First-principles data

DFT-PBEsol gives Mo3Ir [Pm-3n] (remark: not checked against measurements; the phonons aren't converged; the lattice has imaginary phonons at 295 K in one or more functionals) a ρ₀ × λ, isotropic constant electron mean free path of 8.12 ×10⁻¹⁶ Ω m².
DFT-PBEsol predicts that C15 LuRh₂ (at the r2SCAN equilibrium geometry) has a ρ₀ × λ, isotropic constant electron mean free path of 15.6 ×10⁻¹⁶ Ω m².
DFT-r2SCAN predicts that Pt3Bi2S2 [I213] (r2SCAN structure) has a ρ₀ × λ, isotropic constant electron mean free path of 36.0 ×10⁻¹⁶ Ω m².
LAK predicts that LaPdGa₆ [P4/mmm] (at the r2SCAN equilibrium geometry) has a ρλ along the a axis at constant λ of 14.9 ×10⁻¹⁶ Ω m², a c-axis ρ₀λ figure of merit in the constant-mean-free-path approximation of 33.0 ×10⁻¹⁶ Ω m² and a resistivity × mean free path (constant MFP, based on direction-averaged conductivity) of 18.2 ×10⁻¹⁶ Ω m².
LAK gives Lu₃Ni₆Si₂ [Im-3m] (at the r2SCAN equilibrium geometry) a ρ₀ × λ, isotropic constant electron mean free path of 59.3 ×10⁻¹⁶ Ω m².
DFT-HSE06 predicts that antifluorite Rh₂P (at the r2SCAN equilibrium geometry) has a ρ₀ × λ, isotropic constant electron mean free path of 9.66 ×10⁻¹⁶ Ω m².
DFT-r2SCAN predicts that AuCu3-type MgPd₃ (remark: not checked against measurements) has a ρ₀ × λ, isotropic constant electron mean free path of 8.25 ×10⁻¹⁶ Ω m².
LAK gives Pd5Cu5B2 [F-43m] (r2SCAN structure) a ρ₀ × λ, isotropic constant electron mean free path of 23.0 ×10⁻¹⁶ Ω m².
DFT-r2SCAN gives 1H-CaAlSi (at the r2SCAN equilibrium geometry) a ρλ along the a axis at constant λ of 16.5 ×10⁻¹⁶ Ω m², a c-axis ρ₀λ figure of merit in the constant-mean-free-path approximation of 26.9 ×10⁻¹⁶ Ω m² and a resistivity × mean free path (constant MFP, based on direction-averaged conductivity) of 19.0 ×10⁻¹⁶ Ω m².
r²SCAN with spin–orbit coupling gives SrPtIn [Pnma] (r2SCAN structure, axes b < a < c) a ρλ along the a axis at constant λ of 26.4 ×10⁻¹⁶ Ω m², a b-axis ρ₀λ figure of merit in the constant-mean-free-path approximation of 12.6 ×10⁻¹⁶ Ω m², a c-axis ρ₀λ figure of merit in the constant-mean-free-path approximation of 35.1 ×10⁻¹⁶ Ω m² and a resistivity × mean free path (constant MFP, based on direction-averaged conductivity) of 20.6 ×10⁻¹⁶ Ω m².
DFT-PBEsol gives Ca₅Pt₂ [C2/c] (r2SCAN-optimized geometry with lattice parameters b < c < a) a resistivity × mean free path (constant MFP, based on direction-averaged conductivity) of 28.5 ×10⁻¹⁶ Ω m².
DFT-PBEsol predicts that L12 ScPt3 [Pm-3m] (r2SCAN structure) has a ρ₀ × λ, isotropic constant electron mean free path of 10.3 ×10⁻¹⁶ Ω m².
LAK predicts that ZrGa₂ [Cmmm] (after r2SCAN structural relaxation, unit cell with a < c < b) has a ρλ along the a axis at constant λ of 14.4 ×10⁻¹⁶ Ω m², a b-axis ρ₀λ figure of merit in the constant-mean-free-path approximation of 17.9 ×10⁻¹⁶ Ω m², a c-axis ρ₀λ figure of merit in the constant-mean-free-path approximation of 26.0 ×10⁻¹⁶ Ω m² and a resistivity × mean free path (constant MFP, based on direction-averaged conductivity) of 18.3 ×10⁻¹⁶ Ω m².
DFT-r2SCAN predicts that C15 Al₂Sc [Fd-3m] (remark: not checked against measurements) has a ρ₀ × λ, isotropic constant electron mean free path of 13.8 ×10⁻¹⁶ Ω m².
r²SCAN with spin–orbit coupling predicts that LuRu3B2 [P6/mmm] (r2SCAN structure) has a ρλ along the a axis at constant λ of 13.9 ×10⁻¹⁶ Ω m², a c-axis ρ₀λ figure of merit in the constant-mean-free-path approximation of 8.62 ×10⁻¹⁶ Ω m² and a resistivity × mean free path (constant MFP, based on direction-averaged conductivity) of 11.5 ×10⁻¹⁶ Ω m².
LAK predicts that YAu [Cmcm] (after r2SCAN structural relaxation, unit cell with a < c < b) has a ρλ along the a axis at constant λ of 14.0 ×10⁻¹⁶ Ω m², a b-axis ρ₀λ figure of merit in the constant-mean-free-path approximation of 18.0 ×10⁻¹⁶ Ω m², a c-axis ρ₀λ figure of merit in the constant-mean-free-path approximation of 15.4 ×10⁻¹⁶ Ω m² and a resistivity × mean free path (constant MFP, based on direction-averaged conductivity) of 15.6 ×10⁻¹⁶ Ω m².
LAK gives YNiB₄ [I4/mmm] (at the r2SCAN equilibrium geometry) a ρλ along the a axis at constant λ of 23.4 ×10⁻¹⁶ Ω m², a c-axis ρ₀λ figure of merit in the constant-mean-free-path approximation of 21.5 ×10⁻¹⁶ Ω m² and a resistivity × mean free path (constant MFP, based on direction-averaged conductivity) of 22.7 ×10⁻¹⁶ Ω m².
RPBE gives NbS [P-6m2] (remark: not checked against measurements) a ρλ along the a axis at constant λ of 9.65 ×10⁻¹⁶ Ω m², a c-axis ρ₀λ figure of merit in the constant-mean-free-path approximation of 6.24 ×10⁻¹⁶ Ω m² and a directionally averaged resistivity–mean free path product, constant-λ approximation of 8.16 ×10⁻¹⁶ Ω m².
LAK predicts that MoSi2-type Au₂Al (at the r2SCAN equilibrium geometry) (remark: the lattice has imaginary phonons at 295 K in one or more functionals) has a ρλ along the a axis at constant λ of 10.0 ×10⁻¹⁶ Ω m², a c-axis ρ₀λ figure of merit in the constant-mean-free-path approximation of 14.0 ×10⁻¹⁶ Ω m² and a resistivity × mean free path (constant MFP, based on direction-averaged conductivity) of 11.1 ×10⁻¹⁶ Ω m².
RPBE predicts that Ca₂Pd₃Ge [R-3m] (remark: not checked against measurements) has a ρλ along the a axis at constant λ of 27.7 ×10⁻¹⁶ Ω m², a c-axis ρ₀λ figure of merit in the constant-mean-free-path approximation of 13.8 ×10⁻¹⁶ Ω m² and a directionally averaged resistivity–mean free path product, constant-λ approximation of 20.8 ×10⁻¹⁶ Ω m².
r²SCAN with spin–orbit coupling gives orthorhombic Cu₂GeSe₃ (after r2SCAN structural relaxation, unit cell with a < c < b) (remark: it has a gap, or nearly one, in some functional, so may be no metal) a ρλ along the a axis at constant λ of 73.6 ×10⁻¹⁶ Ω m², a b-axis ρ₀λ figure of merit in the constant-mean-free-path approximation of 279 ×10⁻¹⁶ Ω m², a c-axis ρ₀λ figure of merit in the constant-mean-free-path approximation of 152 ×10⁻¹⁶ Ω m² and a resistivity × mean free path (constant MFP, based on direction-averaged conductivity) of 126 ×10⁻¹⁶ Ω m².
r²SCAN with spin–orbit coupling gives Ba₂Bi [I4/mmm] (at the r2SCAN equilibrium geometry) (remark: without dispersion, so weakly bound layers or chains may lie too far apart) a ρλ along the a axis at constant λ of 43.2 ×10⁻¹⁶ Ω m², a c-axis ρ₀λ figure of merit in the constant-mean-free-path approximation of 639 ×10⁻¹⁶ Ω m² and a resistivity × mean free path (constant MFP, based on direction-averaged conductivity) of 62.7 ×10⁻¹⁶ Ω m².
DFT-PBEsol predicts that ullmannite-type PdSbSe (at the r2SCAN equilibrium geometry) has a ρ₀ × λ, isotropic constant electron mean free path of 23.6 ×10⁻¹⁶ Ω m².
DFT-r2SCAN predicts that BaCuN [C2/c] (r2SCAN-optimized geometry with lattice parameters b < c < a) (remark: its Fermi surface is small, so slight doping could change this greatly; it has a gap, or nearly one, in some functional, so may be no metal) has a resistivity × mean free path (constant MFP, based on direction-averaged conductivity) of 1170 ×10⁻¹⁶ Ω m².